Simulation summary

## AgCsH3 in No. 139
PET-OMat-S (machine-learned potential) results
C44: 10.66 GPa
ν_H: 0.230
v_L (polycrystal): 2.131 km s⁻¹
S-wave velocity of the polycrystalline material: 1.262 km s⁻¹
θ_D from elastic constants: 154.6 K

## CdAgLaAs2 in No. 156
PET-OMAD-S (machine-learned potential) results
C44: 15.33 GPa
ν_H: 0.342
v_L (polycrystal): 3.729 km s⁻¹
S-wave velocity of the polycrystalline material: 1.828 km s⁻¹
θ_D from elastic constants: 213.7 K